First-principles data

| Formula | Space group | System | Functional | Seebeck coefficient at 900 K (doping 1e+18 per cm³) [μV/K] | Seebeck coefficient at 900 K (doping 1e+19 per cm³) [μV/K] | Seebeck coefficient at 900 K (doping 1e+20 per cm³) [μV/K] | Seebeck coefficient at 900 K (doping 1e+21 per cm³) [μV/K] |
|---|---|---|---|---|---|---|---|
| Pb2OF2 | P42/nmc | electrons | HSE06+SOC | -570 | -372 | -186 | -57 |